Crystal, Symmetry, Case, Functional, Remark, Result
InCuPd2, I4/mmm, -, PET-OMat-S (machine-learned potential), -, lowest zone-center optical phonon frequency (negative if imaginary) 112.7 cm^-1
Ni4ZrTiHfSi4, Imm2, -, PBEsol, -, enthalpy of formation -0.93 eV atom⁻¹
InPt3, P63/mmc, "neutral Pt antisite on the In site, 24-atom host supercell", r²SCAN+SOC, -, DOS within ~0.4 eV of EF 0.852 states/eV per atom
ZnNi2Sc2, Immm, "(010) facet, 10.2 Å slab", r²SCAN+rVV10, -, workfunction 3.92 eV
Li2CdGeO4, Pmn21, "Zn substituting for Cd, 1 in 4", r2SCAN, -, "length of lattice vector a 6.549 Å; cell parameter along the b axis 5.455 Å; c lattice constant 5.113 Å; doped-site bond distance d_avg, averaged over the 4 nearest neighbours 2.003 Å; relative change in volume per atom -1.886 %"
InZr4N2, Cmcm, "substitutional Cd on the In site, 1 in every 4 substituted", HISS, -, DOS within ~0.4 eV of EF 0.286 states/eV per atom
MnS, Cmc21, "N substituting for S, 1 in 16", PBEsol, -, substitution energy E_sub 0.90 eV
MgRhGa, P31m, "neutral Rh vacancy (next to 6 Ga and 3 Mg), 27-atom cell", HSE06, -, DOS within ~0.4 eV of EF 0.277 states/eV per atom
TiNbO4, Cm, "neutral O vacancy (site 7 of 9), 36-atom cell, from the pure elements", MACE-MPA-0 (machine-learned potential), -, E_form 5.21 eV
PdIr2Y4, R-3m, "(10-11) facet, 8.2 Å slab", r²SCAN+D3(BJ)-ATM, -, workfunction 2.75 eV
Sn4Cu3Au, P-3m1, "neutral Cu antisite on the Au site, 48-atom host supercell", PBEsol, -, DOS within ~0.4 eV of EF 0.341 states/eV per atom
Ni5Pd4CoFe, Cm, -, EAM (force field), -, mean atomic volume 12.6 Å3/atom
Sn2Mg, R32, "substitutional Mn on the Mg site, 1 in every 8 substituted", BEEF-vdW, -, near-EF spin polarization -3.29 %; cell spin magnetic moment 3.506 μB; maximum site-projected spin moment 3.603 μB
NiY2As2, P63/mmc, "substitutional Er on the Y site, 1 in every 12 substituted", PET-OMat-S (machine-learned potential), -, substitution energy E_sub 0.10 eV
AgKF4, I4/mcm, "neutral Ag monovacancy, 24-atom host supercell", PBEsol+D3(BJ), -, computed widest DOS gap near the Fermi level EF 0.959 eV; computed HOMO-LUMO energy gap ΔEHL 0.058 eV
ZnNiRuSc, F-43m, "(110) facet, 8.6 Å slab", r2SCAN, -, workfunction 3.96 eV
Ti5Te, Cmmm, "neutral Ti monovacancy (site 3 of 3), Ti-rich limit, 36-atom supercell", PBEsol, -, E_form 1.79 eV
Zn2SSe, Cm, "neutral Se monovacancy (site 1 of 3), 36-atom host supercell", r2SCAN, -, computed widest DOS gap near the Fermi level EF 1.977 eV; computed HOMO-LUMO energy gap ΔEHL 1.977 eV
Ni2CoMo3Si3, Imm2, "(010) facet, 4.0 Å slab", r2SCAN, -, mean nearest-neighbour (NN) spacing 2.307 Å; film thickness measured between the outermost atomic centers 2.425 Å; shortest interatomic distance 2.284 Å
Sn2SrTe3, P-3m1, -, PBEsol, -, direction-averaged hole mass mh (harmonic mean) 0.166 m0; polycrystalline shear modulus in the Voigt-Reuss-Hill approximation 25.02 GPa; Hill-averaged Young's modulus 62.74 GPa; C11 73.13 GPa; C12 18.90 GPa
InCu, P63/mmc, "substitutional Sn on the In site, 1 in every 12 substituted", r2SCAN, -, "length of lattice vector a 7.820 Å; c lattice constant 4.225 Å; doped-site bond distance d_avg, averaged over the 6 nearest neighbours 2.812 Å; relative change in volume per atom 0.674 %"
RuIr5, Cmmm, "neutral Ir vacancy (site 1 of 3), 36-atom cell", HSE06, -, DOS within ~0.4 eV of EF 0.739 states/eV per atom
Ag3Pt5, Cmmm, "substitutional Li on the Ag site (next to 2 Ag and 10 Pt), 8.33% Li-doped", PBEsol, -, DOS within ~0.4 eV of EF 0.840 states/eV per atom
TiYSi2O7, C2, "neutral native Ti interstitial, 33-atom host supercell", HSE06, -, computed widest DOS gap near the Fermi level EF 3.569 eV; computed HOMO-LUMO energy gap ΔEHL 0.132 eV; cell spin magnetic moment 5 μB; maximum site-projected spin moment 1.166 μB
Rh6Hf2C, Fm-3m, "(111) facet, 18.3 Å slab", r²SCAN+rVV10+SOC, -, DOS within ~0.2 eV of EF 0.811 states/eV per atom
Pt7AlGe2, I4/mmm, "(100) surface, 4.0 Å film", N12, -, DOS within ~0.2 eV of EF 0.563 states/eV per atom
ScSb3Se4Te2, -, 2D sheet, LDA, doubtful, electron affinity 5.09 eV
AuCuZn2, Pmmn, "Co substituting for Cu, 1 in 8", r2SCAN, -, DOS within ~0.4 eV of EF 0.265 states/eV per atom; near-EF spin polarization -4.40 %; cell spin magnetic moment 1.713 μB; maximum site-projected spin moment 1.764 μB
La3AgSnS7, P63, "As substituting for S (site 3 of 3), 1 in 28", PBEsol, -, substitution energy E_sub 2.61 eV
Pd3AuTe8, C2/m, "As substituting for Au, 1 in 4", PBEsol, doubtful, substitution energy E_sub 0.31 eV
ScYO3, Pnma, "substitutional Nb on the Y site, 12.5% Nb-doped", PBEsol+DMFT, -, largest lasting magnetic moment of any d shell in the paramagnetic regime 1.759 μB; highest instantaneous on-site magnetic moment of the d electrons 2.041 μB
ScK2CsP2O8, P-3m1, "substitutional Ca on the K site, 1 in every 4 substituted", r²SCAN+D3(BJ)-ATM, doubtful, cell spin magnetic moment 1 μB